| compound | symmetry | method | result |
|---|---|---|---|
| ordered Ge0.5Si0.5 | R-3m | PBEsol, with the gap widened to HSE06's | high-frequency dielectric constant with the band gap corrected to the HSE06 value 13.1; static dielectric constant with the band gap corrected to the HSE06 value 13.1 |
| Sr2Bi2ZnTi3O12 | R3 | r2SCAN, at 0 K, by one route | P_s 69.0 μC/cm² |